Compound	Symmetry	System	Functional	Remark	Result
gas-phase dissociation Si(allyl)(OMe)3 → Si(OMe)3 + allyl	-	-	B2GP-PLYP-D3(BJ)//ωB97X-D3(BJ)	not checked against measurements	bond dissociation energy at 0 K 3.41 eV
phosphorus-substituted Al₀.₇₅Sc₀.₂₅N in the wurtzite structure at an anion-site concentration of 4.17%	-	fully relaxed, single Al₃₆Sc₁₂P₂N₄₆ SQS, single domain	HSE06	not checked against measurements	elastic constant C11 320 GPa; elastic constant C12 145 GPa; elastic constant C13 119 GPa; elastic constant C33 261 GPa; elastic constant C44 100 GPa
interstitial H in amorphous Ga-Zn oxide (Ga:Zn = 5:1)	-	charge +1, as a hydroxyl whose O is bonded to Ga at 1.96 Å, Ga at 1.97 Å, with the next O 1.61 Å from H	r2SCAN	a learned potential made the glass; this method's wavenumbers just missed their lab check	harmonic O-H stretch wavenumber 2925 cm-1; O-H bond length 1.005 Å; Bader charge of H 0.62 e
octafluorocyclobutane adsorbed on bare Si0.5Ge0.5(100), with buckled dimers (p(2×2))	-	coverage 0.82 per nm², intact	RPBE-D3//r²SCAN+rVV10	the same calculation in r2SCAN+rVV10 missed its lab check; one random arrangement of the alloy	adsorption energy (negative if bound) -0.22 eV
amorphous 1:2:1 indium-gallium-zinc oxide	-	O atom (bonded to 1 In and 3 Ga at 1.92 to 2.26 Å), quenched structure 1, no defects	r²SCAN with semicore states	such values missed their lab check; a learned potential made the glass	quadrupole coupling C_Q of ¹⁷O 2.03 MHz
acid dissociation [Co(C₃H₄N₂)(H₂O)₅]²⁺ ⇌ [Co(C₃H₄N₂)(OH)(H₂O)₄]⁺ + H⁺ in water	-	ligand, in any protonation state: pyrazole	PBE0-D3(BJ)/SMD//B3LYP-D4 with 12 explicit outer waters	the same calculation in ωB97M-V/SMD missed its lab check; the method's mean absolute error on like measurements is 2.2 log units	pKa at 25 °C 6.9
gaseous Zr(OMe)3	-	name: trimethoxozirconium	ωB97M-V without VV10//ωB97X-D3(BJ)	-	dipole moment 0.01 D
sapphire (aluminum(III) oxide)	-	antimony replacing aluminum, charge -1, spin 1/2, about C3 symmetry, nucleus: Al with 6 O at 1.80 to 1.99 Å, 3.94 Å from the atom with the most spin, mean of 3 alike	HSE06	the isotropic part lacks core polarization	principal ²⁷Al hyperfine value (smallest in size) 2.83 MHz; principal ²⁷Al hyperfine value (middle in size) 3.26 MHz; principal ²⁷Al hyperfine value (largest in size) 4.50 MHz
*MoI₃ → *MoI₂ + *I on t-MoSi₂(112) (tetragonal phase, Si-terminated)	-	-	optB88-vdW//rev-vdW-DF2	the same calculation in rev-vdW-DF2 missed its lab check	activation barrier from the adsorbed reactant 0.00 eV
BN	F-43m	C on B's site, charge 0, spin 1/2, about C3v symmetry, nucleus: C with 3 N at 1.46 Å, part of the defect and with the most spin	PBEsol on HSE06 geometries	this charge is never the stable one	isotropic ¹³C hyperfine coupling a 126 MHz; axial ¹³C hyperfine coupling b (A∥ = a + 2b) 57.4 MHz; net spin on the atom (in its Voronoi cell) 0.443 electrons
zinc-blende ZnS	F4̄3m	hydrogen–vacancy defect pair (Hᵢ–V_S), minimum-energy configuration at every charge state	r2SCAN	the pair may not be bound; one charge would lose its carrier to a band; not checked against measurements	transition level above valence band (+3/+1) -0.24 eV; pressure coefficient of the transition level's height above the valence band (+3/+1) -109 meV/GPa; pressure coefficient of the transition level's depth below the conduction band (+3/+1) 167 meV/GPa
rutile SnO2	P42/mnm	N on O's site next to N on O's site, in its lowest form at each charge	HSE06	the supercell may bias an open shell's anisotropy; not checked against measurements	slope of the formation energy with tensile biaxial strain in the (001) plane (charge +2, Fermi level at the valence band top) -13 meV/%; slope of the formation energy with tensile strain under uniaxial stress along [100] (charge +2, Fermi level at the valence band top, minimum over orientations) -45 meV/%; slope of the formation energy with tensile strain under uniaxial stress along [100] (charge +2, Fermi level at the valence band top, maximum over orientations) 40 meV/%
gaseous Rh(acac)(C2H4)2⁻	-	doublet, anion of: (acetylacetonato)bis(ethylene)rhodium	ωB97X-D3(BJ)	-	zero-point energy 5.951 eV
amorphous 1:4:1 indium-gallium-zinc oxide	-	O atom (neighbours Ga at 1.86 Å (which has 4 O), Ga at 2.02 Å (6 O), Ga at 2.13 Å (5 O), Ga at 2.20 Å (4 O); 2.82 Å from the defect) at an O vacancy holding two H (charge 0; as two H on metals; the missing O was bonded to 1 In and 2 Ga; nearest metals Ga at 2.1 Å, Ga at 2.4 Å, In at 2.5 Å, Ga at 2.9 Å and Ga at 3.3 Å)	r2SCAN	such values missed their lab check; a learned potential made the glass; the sign means little, as η is near 1	quadrupole coupling C_Q of ¹⁷O -3.43 MHz; field-gradient asymmetry η 0.99
am-InGaZnO₄	-	O atom (neighbours Ga at 1.83 Å (which has 4 O), In at 2.11 Å (6 O), In at 2.18 Å (5 O)), pristine structure from quench run 8, 1 eV line broadening, absolute energy scale set by the measured peak of ZnO	LAK with a full core hole on r²SCAN geometries	such values missed their lab check; a learned potential made the glass	onset of the O K-edge absorption (where the cross-section reaches 0.25 Mb) 531.55 eV; centroid of the O K-edge absorption (over 528 to 548 eV) 538.51 eV; peak energy of the O K-edge absorption (1st of 2 peaks) 533.0 eV; peak energy of the O K-edge absorption (2nd of 2 peaks) 537.3 eV
reaction SiF₃(NH₃)(g) + e⁻ → SiF₂(NH₃)⁻(g, weakly bound fragment complex) + F(g)	-	-	ωB97M-V//ωB97X-D3(BJ)	not checked against measurements	thermochemical threshold energy at 0 K 4.28 eV
gaseous TeH(SiMe3)	-	name: hydrido(trimethylsilyl)tellurium	CCSD(T)//ωB97X-D3(BJ)	not checked against measurements; the ion is at best metastable	adiabatic electron affinity -0.21 eV; anion vertical detachment energy 1.23 eV
reaction AlCpI2* → AlCpI* + I* on Al-terminated θ-CuAl2(001)	-	-	harmonic transition-state theory on r²SCAN+rVV10//rev-vdW-DF2	the same calculation in rev-vdW-DF2 missed its lab check on barriers; an adsorbate has partly split	log10 of the forward rate constant in s⁻¹ (200 °C) 10.9; log10 of the forward rate constant in s⁻¹ (300 °C) 11.1; log10 of the forward rate constant in s⁻¹ (400 °C) 11.3
clean TiN(100) surface	-	WOCl4 adsorbed, 1.16 nm² of surface per supercell	optB88-vdW//r²SCAN+rVV10	not checked against measurements	molecular adsorption energy (negative if bound) -4.62 eV
AbA CaC AbA CaC AbA-stacked 5-layer MoSe₂	-	stacking listed bottom to top, anions in uppercase	HSE06 on r²SCAN+rVV10 geometries	not checked against measurements	computed band gap 1.51 eV
Al(iPr-amd)(CH3) adsorbed on Cu(111)	-	iPr-amd: N,N'-diisopropylacetamidinate	RPBE//rev-vdW-DF2	the same calculation in rev-vdW-DF2 missed its lab check	formation energy (against Al(s), CH4(g), NH3(g) and H2(g)) 8.23 eV
gas-phase dissociation SeH(SiMe3) → Se(SiMe3) + H	-	-	ωB97M-V//ωB97X-D3(BJ)	not checked against measurements	bond dissociation energy at 0 K 3.24 eV
*CHNH → *CNH + *H on t-WSi₂(112) (tetragonal phase, Si-terminated)	-	-	RPBE//rev-vdW-DF2	the surface itself rearranges; the barrier may be too low, as DFT didn't follow the whole path	activation barrier from the adsorbed reactant 1.16 eV
amorphous In-Ga-Zn oxide (In:Ga:Zn = 2:1:2)	-	O atom (bonded to 1 In and 3 Zn at 1.87 to 2.17 Å), defect-free, quenched sample 2	HSE06 on r²SCAN geometries	such values missed their lab check; a learned potential made the glass	quadrupole coupling C_Q of ¹⁷O 1.80 MHz